Computed values

Calculations on Li2CaSiO4 (I-42m) with HSE06 yield a theoretical width of the largest electronic gap close to EF of 7.247 eV and a theoretical electronic gap between occupied and empty levels of 7.247 eV. With PET-OMat-S (machine-learned potential), we obtain for the point defect V_Si⁰ (site 7 of 8) in ordered Ge₀.₀₆₂₅Si₀.₉₃₇₅ (Amm2, #38) (32-atom cell, Ge-rich growth conditions) an E_form of 3.51 eV. With PBEsol, we obtain for As substituting for Ge (site 5 of 5) in SiGe (Cm) (1 in 15) a unit-cell parameter a of 6.825 angstrom, a cell length b of 3.934 angstrom, a c-axis lattice parameter of 16.12 angstrom, an average nearest-neighbor distance at the 4-coordinate dopant site of 2.437 angstrom and a volumetric strain based on volume per atom of 0.000 %. Calculations on Si₂GeO₆ (C222, #21) with HSE06@PBE yield a theoretical band gap of 6.57 eV.